{"formula": "Na2Mg5HfTa4Ru4", "sg": "P4mm, no. 99", "xc": "r2SCAN", "magnetic moment per atom [μB per atom]": 0.00}
{"formula": "K2Sr3Ti4O11F2", "sg": "I4/mmm", "xc": "r2SCAN+rVV10", "theoretical band-gap energy [eV]": 1.92}
{"formula": "Ca5Bi2O2 (calcium bismuth oxide)", "sg": "Imma, no. 74", "xc": "r2SCAN", "theoretical band-gap energy [eV]": 1.33}
{"formula": "Sr3BiCuTi3O12", "sg": "Cc, no. 9", "xc": "r2SCAN", "volume per atom [Å³ per atom]": 11.9}
{"formula": "SrCu2GeSe2S2", "sg": "P3121", "case": "carriers: holes", "xc": "HSE06 with spin-orbit coupling where it matters, at 300 K", "hole density-of-states effective mass (HSE06) [m_e]": 1.08}
{"formula": "Nb9C3P5SBr", "sg": "P3m1, no. 156", "xc": "r2SCAN+D4", "mass per unit volume [g cm⁻³]": 6.56, "E_hull (compound itself excluded from the hull) [meV atom⁻¹]": 33, "total DOS at the Fermi energy [per eV per atom]": 0.30}
{"formula": "Ge11Si5O32", "sg": "Cmmm", "xc": "r2SCAN, without spin-orbit coupling, over all directions", "electron effective mass [m_e]": 0.50}
{"formula": "Al3TaN4 (aluminum tantalum nitride)", "sg": "P3m1, no. 156", "xc": "r2SCAN", "bulk modulus [GPa]": 235}